Calculations on the reaction O-H* + RuO4 → O-RuO3(OH)* at a full inhibitor layer of 1,2,4-triazole (bound by triazole + OH* → C2H2N3* + H2O; 3.4 per nm²) on a-SiO2 with an OH site density of 4.1 sites/nm² (supercell area of 1.45 nm²) with r2SCAN+rVV10 (remark: not checked against measurements; an unconfirmed saddle; one patch of a glass that a learned potential made; the slab has a lower form) yield a transition-state energy (relative to the separated reactants) of 1.20 eV, an activation barrier (from the adsorbed state) of 1.74 eV and a shift of the transition-state energy by the inhibitor (inhibited less uninhibited surface, each at its best site) of 0.56 eV.

With optB88-vdW//r2SCAN+rVV10, we obtain for the reaction Hf(OtBu)4 → C16H35HfO4* + H* (by C-H scission; Hf(OtBu)4 = tetrakis(tert-butoxo)hafnium) at a full inhibitor layer of ethanol (bound by EtOH → C2H5O* + ½ H2; 5.7 per nm²), less one molecule per cell, on clean (0001) surface of ruthenium (supercell area of 1.57 nm²) (remark: not checked against measurements; an unconfirmed saddle; the inhibitors move aside, over an unknown barrier) a transition-state energy (relative to the separated reactants) of 0.16 eV, an activation barrier (from the adsorbed state) of 1.33 eV and a shift of the transition-state energy by the inhibitor (inhibited less uninhibited surface, each at its best site) of 1.88 eV.